Calculated properties

When HfZrO4 (P21/m) (on the lattice of HfTiO4) is calculated with DFT (PBEsol) (remark: without LO-TO splitting), the highest optical phonon frequency at Γ is 907 cm⁻¹.
When BiCuF4 (Cmmm, No. 65) (at 12 GPa) is calculated with DFT (PBE) (remark: doubtful), the average DOS within approximately ±0.2 eV of the Fermi level is 0.353 states/eV per atom.